| Formula | Space group | Functional | Result |
|---|---|---|---|
| CoAg₄F₇ | P-1, no. 2 | r2SCAN+U | DOS effective mass m_d* of the conduction band 15 m₀; effective conduction band density of states (300 K) 1.4e+21 cm^-3; energy separation to the next conduction band of the same spin 0.29 eV; hole effective mass m_p* 5.0 m₀; m*_DOS,h 9.1 m₀; N_v at 300 K 6.9e+20 cm^-3 |
| RbLiFe2I8 | P-3 | r2SCAN+U+rVV10 | DOS effective mass m_d* of the conduction band 11 m₀; effective conduction band density of states (300 K) 8.7e+20 cm^-3; energy separation to the next conduction band of the same spin 0.00 eV; hole effective mass m_p* 3.1 m₀; m*_DOS,h 4.3 m₀; N_v at 300 K 2.2e+20 cm^-3 |
| beta-sodium monouranate | Pbca, no. 61 | DFT-r2SCAN | DOS effective mass m_d* of the conduction band 36 m₀; effective conduction band density of states (300 K) 5.3e+21 cm^-3; spacing of the two lowest CBs 0.00 eV; hole effective mass m_p* 3.4 m₀; m*_DOS,h 5.0 m₀; N_v at 300 K 2.8e+20 cm^-3 |
| PbTl₃Cl₅ | P4₁, no. 76 | r2SCAN+rVV10 | DOS effective mass m_d* of the conduction band 1.0 m₀; effective conduction band density of states (300 K) 2.7e+19 cm^-3; spacing of the two lowest CBs 0.10 eV; hole effective mass m_p* 2.5 m₀; m*_DOS,h 4.6 m₀; N_v at 300 K 2.5e+20 cm^-3 |
| RuTlBrCl₆ | P1, no. 1 | r2SCAN+rVV10 | DOS effective mass m_d* of the conduction band 10 m₀; effective conduction band density of states (300 K) 8.4e+20 cm^-3; energy separation to the next conduction band of the same spin 0.00 eV; hole effective mass m_p* 4.4 m₀; m*_DOS,h 6.0 m₀; N_v at 300 K 3.7e+20 cm^-3 |
| CeRb₂As₂O₆ | P-3m1, no. 164 | DFT-r2SCAN | DOS effective mass m_d* of the conduction band 48 m₀; effective conduction band density of states (300 K) 8.3e+21 cm^-3; spacing of the two lowest CBs 0.18 eV; hole effective mass m_p* 2.6 m₀; m*_DOS,h 6.3 m₀; N_v at 300 K 4e+20 cm^-3 |
| CeLa₃Na₄S₈ | R-3m, no. 166 | r2SCAN+rVV10 | DOS effective mass m_d* of the conduction band 1.0 m₀; effective conduction band density of states (300 K) 2.6e+19 cm^-3; energy separation to the next conduction band of the same spin 0.00 eV; E_CBM(opposite spin) − E_CBM 0.06 eV; m*_DOS,h 18 m₀; N_v at 300 K 1.9e+21 cm^-3 |
| Li₅VP₂O₈F₂ | P2₁/c, no. 14 | r2SCAN+U | DOS effective mass m_d* of the conduction band 19 m₀; effective conduction band density of states (300 K) 2.1e+21 cm^-3; energy separation to the next conduction band of the same spin 0.00 eV; E_CBM(opposite spin) − E_CBM 0.02 eV; m*_DOS,h 16 m₀; N_v at 300 K 1.6e+21 cm^-3 |
| delafossite NbCuN₂ | - | DFT-r2SCAN | DOS effective mass m_d* of the conduction band 0.92 m₀; effective conduction band density of states (300 K) 2.2e+19 cm^-3; spacing of the two lowest CBs 2.17 eV; hole effective mass m_p* 0.32 m₀; m*_DOS,h 0.51 m₀; N_v at 300 K 9.2e+18 cm^-3 |
| InZnCsCl₄ | P2₁/m, no. 11 | r2SCAN+rVV10 | DOS effective mass m_d* of the conduction band 1.9 m₀; effective conduction band density of states (300 K) 6.4e+19 cm^-3; spacing of the two lowest CBs 0.48 eV; hole effective mass m_p* 1.6 m₀; m*_DOS,h 5.2 m₀; N_v at 300 K 2.9e+20 cm^-3 |
| RbNaSc2Cl8 | R-3 | r2SCAN+rVV10 | DOS effective mass m_d* of the conduction band 21 m₀; effective conduction band density of states (300 K) 2.4e+21 cm^-3; spacing of the two lowest CBs 0.00 eV; hole effective mass m_p* 6.7 m₀; m*_DOS,h 15 m₀; N_v at 300 K 1.5e+21 cm^-3 |
| AcRbF₄ | P4/mmm, no. 123 | DFT-r2SCAN | DOS effective mass m_d* of the conduction band 0.52 m₀; effective conduction band density of states (300 K) 9.5e+18 cm^-3; spacing of the two lowest CBs 1.12 eV; hole effective mass m_p* 4.6 m₀; m*_DOS,h 5.8 m₀; N_v at 300 K 3.5e+20 cm^-3 |